DFT results

With MACE-MPA-0 (machine-learned potential), we obtain for ordered Mg0.25Zn0.75Se0.25Te0.75 in Pmm2 a bulk modulus K of 45 GPa.